DFT results

When the band of the antisymmetric deformation of GeH3 bonded to Si (4 modes per cell) at the reacting site after the step Ge2H6(g) → GeH3* + GeH3* (at the two atoms of one dimer (bare Si and bare Si)) on otherwise H-covered Si(001)-2×1 (2.4 nm² cell) is calculated with rev-vdW-DF2 (remark: not checked against measurements; the product may have lower forms), the infrared intensity (per cell, field normal to the surface) is 3.4 km/mol.